## zincblende zinc monoselenide, F-on-Se substitution (FSe), RTA at 300 K, 1×10²⁰ cm⁻³ defects in the +1 charge state, F displaced from the lattice site on relaxation, without phonon–carrier scattering
HSE06 (partly with r²SCAN force constants) + T-matrix and Boltzmann transport results
remark: the same calculation in r2SCAN missed its lab check on dopants that give free carriers; the defect's scattering is probably a little low
50% accumulation frequency of the lattice thermal conductivity: 1.2 THz
Λph at 50% cumulative κph: 56 nm

## B1 magnesium monoxide, Bi-on-Mg substitution (BiMg), +3 charge state, 1 × 10²⁰ defects per cm³, at 300 K within the relaxation time approximation, excluding scattering by free carriers
HSE06 (partly with r²SCAN force constants) + T-matrix and Boltzmann transport results
remark: the same calculation in r2SCAN missed its lab check on dopants that give free carriers; the defect's scattering is probably a little low
50% accumulation frequency of the lattice thermal conductivity: 6.6 THz
Λph at 50% cumulative κph: 19 nm

## 3C-carborundum in F4̄3m, No. 216, Ca-on-C substitution (CaC), RTA at 300 K, 1×10²⁰ cm⁻³ defects in the +2 charge state, Ca displaced from the lattice site on relaxation, without phonon–carrier scattering
PBEsol (partly with r²SCAN force constants) + T-matrix and Boltzmann transport results
remark: the same calculation in r2SCAN missed its lab check on dopants that give free carriers; the defect's scattering is probably a little low; may not be converged in the phonon mesh; from a small supercell, whose images affect the defect strongly
50% accumulation frequency of the lattice thermal conductivity: 1.8 THz
Λph at 50% cumulative κph: 3200 nm

## cubic boron nitride, Co-on-B substitution (CoB), charge q = 0, 2S = 2, n_def = 1×10²⁰ cm⁻³, T = 300 K, BTE-RTA
PBEsol (partly with r²SCAN force constants) + T-matrix and Boltzmann transport results
remark: the same calculation in r2SCAN missed its lab check; leaves out scattering by the defect's spin or reorientation; rough, as its electronic state depends on the k-points; the force constants are rough; sensitive to a small gap between the defect's levels
50% accumulation frequency of the lattice thermal conductivity: 10 THz
Λph at 50% cumulative κph: 79 nm

## bixbyite diindium trioxide in Ia3̄, No. 206, Fe-on-In substitution (FeIn), indium site with S₆ site symmetry, charge +1, 4 unpaired electrons, no scattering by free carriers, 1e20 defects per cm³, 300 K, RTA
PBEsol (partly with r²SCAN force constants) + T-matrix and Boltzmann transport results
remark: the same calculation in r2SCAN missed its lab check on dopants that give free carriers; the defect's scattering is probably a little low; leaves out scattering by the defect's spin or reorientation; the change in the bonds probably reaches beyond the atoms calculated
50% accumulation frequency of the lattice thermal conductivity: 1.3 THz
Λph at 50% cumulative κph: 120 nm